Computed values

Q: What does PBEsol line-up and work functions (HSE06 valence edge cancels) give for Ag on 2-plane MgS on InP(110)?
A: The index of interface behaviour S is 0.43.

Q: What does PET-MAD, on a structure that it relaxed and DFT didn't give for the (110) surface of B2 HfRu in Pm-3m?
A: The N adsorption energy from a machine-learned potential (structure relaxed with the same potential) is -1.37 eV.